{"compound": "Sc3Rh3Ge2As", "space_group": "P-62m", "method": "DFT (r2SCAN)", "Sc 3d partial density of states at the Fermi level per eV per Sc atom": 0.41, "Rh 4d partial density of states at the Fermi level per eV per Rh atom": 0.50, "Ge 4s partial density of states at the Fermi level per eV per Ge atom": 0.029, "Ge 4p partial density of states at the Fermi level per eV per Ge atom": 0.10, "As 4s partial density of states at the Fermi level per eV per As atom": 0.016, "As 4p partial density of states at the Fermi level per eV per As atom": 0.32}
{"compound": "Al8Au5La2Si2", "space_group": "Cmmm", "method": "DFT (r2SCAN)", "La 5d partial density of states at the Fermi level per eV per La atom": 0.76, "La 4f partial density of states at the Fermi level per eV per La atom": 0.084, "Au 5d partial density of states at the Fermi level per eV per Au atom": 0.061, "Al 3p partial density of states at the Fermi level per eV per Al atom": 0.32, "Si 3p partial density of states at the Fermi level per eV per Si atom": 0.21}
{"compound": "Ag2RuY8", "space_group": "C2/m", "method": "DFT (r2SCAN)", "Y 4d partial density of states at the Fermi level per eV per Y atom": 0.70, "Ru 4d partial density of states at the Fermi level per eV per Ru atom": 0.20, "Ag 4d partial density of states at the Fermi level per eV per Ag atom": 0.047}
{"compound": "Cu6Y2La", "space_group": "P6/mmm", "method": "DFT (r2SCAN)", "La 5d partial density of states at the Fermi level per eV per La atom": 1.14, "La 4f partial density of states at the Fermi level per eV per La atom": 0.15, "Y 4d partial density of states at the Fermi level per eV per Y atom": 1.03, "Cu 3d partial density of states at the Fermi level per eV per Cu atom": 0.079}
{"compound": "Mo10Tl3O30", "space_group": "C2/m", "method": "r²SCAN+U", "Tl 6s partial density of states at the Fermi level per eV per Tl atom": 0.00, "Tl 6p partial density of states at the Fermi level per eV per Tl atom": 0.00, "Mo 4d partial density of states at the Fermi level per eV per Mo atom": 0.034, "O 2p partial density of states at the Fermi level per eV per O atom": 0.006}
{"compound": "FeY2Si4", "space_group": "Amm2", "method": "DFT (r2SCAN)", "Y 4d partial density of states at the Fermi level per eV per Y atom": 0.47, "Fe 3d partial density of states at the Fermi level per eV per Fe atom": 0.91, "Si 3p partial density of states at the Fermi level per eV per Si atom": 0.21}
{"compound": "IrSrBaGe", "space_group": "R3m", "method": "r²SCAN+rVV10", "Ba 5d partial density of states at the Fermi level per eV per Ba atom": 0.77, "Sr 4d partial density of states at the Fermi level per eV per Sr atom": 0.63, "Ir 5d partial density of states at the Fermi level per eV per Ir atom": 0.83, "Ge 4s partial density of states at the Fermi level per eV per Ge atom": 0.072, "Ge 4p partial density of states at the Fermi level per eV per Ge atom": 0.71}
{"compound": "Pb2KCl6", "space_group": "P4_2/mnm", "method": "r²SCAN+rVV10", "Pb 6s partial density of states at the Fermi level per eV per Pb atom": 0.34, "Pb 6p partial density of states at the Fermi level per eV per Pb atom": 0.029, "Cl 3p partial density of states at the Fermi level per eV per Cl atom": 0.29}
{"compound": "Zn3AuRh2", "space_group": "Cmmm", "method": "DFT (r2SCAN)", "Rh 4d partial density of states at the Fermi level per eV per Rh atom": 0.27, "Au 5d partial density of states at the Fermi level per eV per Au atom": 0.022, "Zn 3d partial density of states at the Fermi level per eV per Zn atom": 0.008}
{"compound": "MgIrCu", "space_group": "Imma", "method": "DFT (r2SCAN)", "Ir 5d partial density of states at the Fermi level per eV per Ir atom": 0.74, "Cu 3d partial density of states at the Fermi level per eV per Cu atom": 0.18}
{"compound": "antiperovskite Nd3PbN", "space_group": "Pm-3m", "method": "r²SCAN+rVV10", "Nd 5d partial density of states at the Fermi level per eV per Nd atom": 0.83, "Pb 6s partial density of states at the Fermi level per eV per Pb atom": 0.023, "Pb 6p partial density of states at the Fermi level per eV per Pb atom": 0.17, "N 2p partial density of states at the Fermi level per eV per N atom": 0.076}
{"compound": "Pt5Pd2Co2", "space_group": "P-1", "method": "DFT (r2SCAN)", "Co 3d partial density of states at the Fermi level per eV per Co atom": 0.92, "Pd 4d partial density of states at the Fermi level per eV per Pd atom": 0.73, "Pt 5d partial density of states at the Fermi level per eV per Pt atom": 0.69}
{"compound": "Zr3Ag2Ga4", "space_group": "C2/m", "method": "DFT (r2SCAN)", "Zr 4d partial density of states at the Fermi level per eV per Zr atom": 0.90, "Ag 4d partial density of states at the Fermi level per eV per Ag atom": 0.085, "Ga 4s partial density of states at the Fermi level per eV per Ga atom": 0.008, "Ga 4p partial density of states at the Fermi level per eV per Ga atom": 0.19}
{"compound": "CoMgB", "space_group": "P4/nmm", "method": "DFT (r2SCAN)", "Co 3d partial density of states at the Fermi level per eV per Co atom": 0.30, "B 2p partial density of states at the Fermi level per eV per B atom": 0.19}
{"compound": "NiBiSe", "space_group": "P3m1", "method": "r²SCAN+rVV10", "Bi 6s partial density of states at the Fermi level per eV per Bi atom": 0.022, "Bi 6p partial density of states at the Fermi level per eV per Bi atom": 0.31, "Ni 3d partial density of states at the Fermi level per eV per Ni atom": 0.40, "Se 4p partial density of states at the Fermi level per eV per Se atom": 0.47}
{"compound": "La2Au4SnSb", "space_group": "P-3m1", "method": "DFT (r2SCAN)", "Sb 5p partial density of states at the Fermi level per eV per Sb atom": 0.36}
{"compound": "Ga4NiCo2", "space_group": "I4/mmm", "method": "DFT (r2SCAN)", "Co 3d partial density of states at the Fermi level per eV per Co atom": 0.72, "Ni 3d partial density of states at the Fermi level per eV per Ni atom": 0.40, "Ga 4s partial density of states at the Fermi level per eV per Ga atom": 0.028, "Ga 4p partial density of states at the Fermi level per eV per Ga atom": 0.22}
{"compound": "Ga4Rh5V", "space_group": "Cmmm", "method": "DFT (r2SCAN)", "V 3d partial density of states at the Fermi level per eV per V atom": 1.37, "Rh 4d partial density of states at the Fermi level per eV per Rh atom": 0.40, "Ga 4s partial density of states at the Fermi level per eV per Ga atom": 0.045, "Ga 4p partial density of states at the Fermi level per eV per Ga atom": 0.11}
{"compound": "GaRuMo6", "space_group": "Pm-3", "method": "DFT (r2SCAN)", "Mo 4d partial density of states at the Fermi level per eV per Mo atom": 1.02, "Ru 4d partial density of states at the Fermi level per eV per Ru atom": 1.41, "Ga 4s partial density of states at the Fermi level per eV per Ga atom": 0.079, "Ga 4p partial density of states at the Fermi level per eV per Ga atom": 0.25}
{"compound": "Zr4NbPd3", "space_group": "P4/mmm", "method": "DFT (r2SCAN)", "Zr 4d partial density of states at the Fermi level per eV per Zr atom": 1.04, "Nb 4d partial density of states at the Fermi level per eV per Nb atom": 1.30, "Pd 4d partial density of states at the Fermi level per eV per Pd atom": 0.30}
{"compound": "Pt4Pd3Fe", "space_group": "I4/mmm", "method": "DFT (r2SCAN)", "Fe 3d partial density of states at the Fermi level per eV per Fe atom": 0.29, "Pd 4d partial density of states at the Fermi level per eV per Pd atom": 0.59, "Pt 5d partial density of states at the Fermi level per eV per Pt atom": 0.63}
{"compound": "HoMnSi", "space_group": "Pnma", "method": "DFT (r2SCAN)", "Ho 5d partial density of states at the Fermi level per eV per Ho atom": 0.99, "Mn 3d partial density of states at the Fermi level per eV per Mn atom": 0.83, "Si 3p partial density of states at the Fermi level per eV per Si atom": 0.15}
{"compound": "GaAgAu2", "space_group": "P2_1/c", "method": "DFT (r2SCAN)", "Au 5d partial density of states at the Fermi level per eV per Au atom": 0.082, "Ag 4d partial density of states at the Fermi level per eV per Ag atom": 0.052, "Ga 4s partial density of states at the Fermi level per eV per Ga atom": 0.14, "Ga 4p partial density of states at the Fermi level per eV per Ga atom": 0.34}
{"compound": "GaMg3Ba2", "space_group": "R-3m", "method": "DFT (r2SCAN)", "Ba 5d partial density of states at the Fermi level per eV per Ba atom": 1.23, "Ga 4s partial density of states at the Fermi level per eV per Ga atom": 0.034, "Ga 4p partial density of states at the Fermi level per eV per Ga atom": 0.67}